We ran r2SCAN on PdCoP [P4/nmm, No. 129] and found that its a is 3.585 angstrom and its length of lattice vector c is 5.798 angstrom.

We ran B2GP-PLYP-D3(BJ)//ωB97X-D3(BJ) on gaseous GeH2Me (name: dihydrido(methyl)germanium) (remark: not checked against measurements) and found that its vertical IE is 8.11 eV, its adiabatic ionization energy is 7.24 eV, its EA (vertical) is 0.68 eV, its adiabatic electron affinity EA_ad is 1.32 eV and its anion VDE is 1.86 eV.

We ran r²SCAN+rVV10//rev-vdW-DF2 on the reaction Ru(EtCp)(dmpd)* → Ru(CH3C(CH)CHC(CH2)CH3)(EtCp)* + H* on Ru(0001) precovered with 0.6 dmpd per nm² (1.59 nm² cell, dmpd: 2,4-dimethylpentadienyl) (remark: the same calculation in rev-vdW-DF2 missed its lab check on clean surfaces' barriers; any barrier to entering the layer is left out) and found that its energy of the activated complex relative to the reactant in the gas phase is -1.25 eV.

When the reaction Ni(tmeda)Cl2(g) + 2 SiH3CH3(g) → NiSi2(s) + tmeda(g) + C2H2(g) + 4 H2(g) + 2 HCl(g) (tmeda: tetramethylethylenediamine) is calculated with optB88-vdW//rev-vdW-DF2 (remark: this method missed its lab check, putting depositions too far uphill), the electronic reaction energy ΔE$_r$ is 3.66 eV, the reaction free energy at 200 °C with each gas at 1 bar is 0.03 eV, the reaction free energy at 300 °C with each gas at 1 bar is -0.59 eV and the reaction free energy at 400 °C with each gas at 1 bar is -1.23 eV.